First-principles data

At the PET-OMat-S+D3(BJ) (machine-learned potential) level, YBiV₂O₈ in No. 119 shows an atomic volume of 14.0 Å3/atom.
At the DFT-HSE06 level, Rb₃TeF in No. 221 shows an atomic volume of 34.3 Å3/atom.